Computed values

Nb6CoAl2 in P-62m / r²SCAN / volume 16.9 Å³/atom
Ca2YbRuO6 in P21/c / r²SCAN / gap slope with pressure 7.0 meV/GPa / computed gap slope with log volume -1.10 eV / computed least direct gap slope with log volume -1.11 eV / log moment slope with log volume 0.06 / hydrostatic bulk modulus 157 GPa
SrZrTeO6 in No. 163 / HSE / computed least direct gap 4.94 eV / computed band gap with spin-orbit coupling 4.81 eV / computed least direct gap with spin-orbit coupling 4.93 eV
Sc6Ru5Pt in No. 71 / r²SCAN / mean interband ε2 from 800 to 2500 nm 13
ordered Cd0.75Zn0.25Te in No. 121 / r2SCAN+rVV10 / electrons per atom (filled shells, Te 5p) 5.1 / band centre from the valence band top (filled shells, Te 5p) -2.10 eV
NbFe4Si2 in P42/mnm / r²SCAN / site moments (Fe) 2.39 μB / site moments (Si) -0.07 μB
GdMgPt in No. 189 / r²SCAN / mean Bader charge (Gd) 1.48 e / mean Bader charge (Mg) 1.44 e / mean Bader charge (Pt) -2.92 e
Ra3Sc2S6 in No. 139 / r2SCAN+rVV10 / energy above hull 0.0 meV/atom / cohesive energy 5.20 eV/atom / density 5.05 g/cm³ / formation energy with spin-orbit coupling -2.302 eV/atom
K2PtH4 in P42/mnm / HSE / computed band gap 4.44 eV
BaSrYNbO6 in No. 16 / r2SCAN shifted to the HSE06 gap / onset of direct absorption at 1 per μm 4.87 eV / computed onset above band gap 0.29 eV / onset of direct absorption at 10 per μm 5.09 eV / direct absorption at 589 nm 0.00 per μm / efficiency of an ideal solar cell 0.5 μm thick by direct absorption 0.0 %
Ba2Pt4AgAs3 in No. 115 / r²SCAN / mean Bader charge (Ba) 1.33 e / mean Bader charge (Pt) -0.63 e / mean Bader charge (Ag) 0.06 e / mean Bader charge (As) -0.06 e
SrCo(SeO4)2 in No. 148 / r2SCAN+U / nearest neighbours (Se–O) 1.65 Å / nearest neighbours (Co–O) 2.10 Å / nearest neighbours (Sr–O) 2.88 Å
YMg3Pd2 in P6/mmm / r²SCAN / interband ε2 (0.5 eV) 75 / interband ε2 (0.75 eV) 45 / interband ε2 (1 eV) 31 / interband ε2 (1.25 eV) 27 / interband ε2 (1.5 eV) 16 / interband ε2 (2 eV) 6.7
TeS in No. 1 / r2SCAN+rVV10 / gap slope with pressure -95.1 meV/GPa / computed gap slope with log volume 1.56 eV / computed least direct gap slope with log volume 0.35 eV / hydrostatic bulk modulus 16.4 GPa
CuAlOTe in No. 129 / r²SCAN (remark: elastically unstable) / density 6.14 g/cm³
Y2AlSb in No. 38 / r2SCAN+rVV10 / interband ε2 (3 eV) 14 / interband ε2 (5 eV) 9.3